- SrAg2 (No. 74): r²SCAN enthalpy of formation -0.29 eV atom⁻¹
- Ba2ZnTeO6 (No. 166): r2SCAN+rVV10 enthalpy of formation -2.29 eV atom⁻¹